Computed values

Ti5Mo [P-1], neutral Mo vacancy, 36-atom cell, Mo-rich
functional: hybrid DFT (HSE06)
remark: doubtful: it includes the strain energy of another functional's geometry
E$_f$: 2.66 eV

ordered CdSe$_{0.625}$Te$_{0.375}$ [P3m1], neutral Se vacancy ($\mathrm{V_{Se}}$) (site 4 of 5), 48-atom supercell, elemental reference states
functional: DFT (r2SCAN)
E$_f$: 3.33 eV

Ge$_5$Si$_4$C [Cm], neutral interstitial Si ($\mathrm{Si_{i}}$), 30-atom supercell, elemental reference states
functional: DFT (r2SCAN)
remark: doubtful: a reported test of magnetic order or of stability may not show what is said of it
E$_f$: -1.14 eV

SrNi$_4$SbAs$_2$ [P4/mmm], neutral interstitial Sr ($\mathrm{Sr_{i}}$), 32-atom supercell, elemental reference states
functional: DFT (PBEsol)
E$_f$: 2.26 eV

Hf$_2$ZrNbS$_8$ [Pm], neutral S vacancy ($\mathrm{V_{S}}$) (site 1 of 8), 24-atom supercell, elemental reference states
functional: HSE06+D3(BJ)
remark: doubtful: it includes the strain energy of another functional's geometry
E$_f$: 3.80 eV

Zn$_7$S$_6$Se [Cm], neutral interstitial S ($\mathrm{S_{i}}$), 28-atom supercell, elemental reference states
functional: DFT (r2SCAN)
E$_f$: 2.27 eV

CuGaCr$_4$S$_8$ [F$\bar{4}$3m], neutral interstitial Cu ($\mathrm{Cu_{i}}$), 28-atom supercell, elemental reference states
functional: DFT (r2SCAN)
remark: not the ground state
E$_f$: 1.63 eV

NaMg$_2$AlS$_4$ [I$\bar{4}$2m], neutral Mg-on-Na antisite defect ($\mathrm{Mg_{Na}}$), 64-atom supercell, elemental reference states
functional: DFT (r2SCAN)
remark: doubtful
E$_f$: 1.99 eV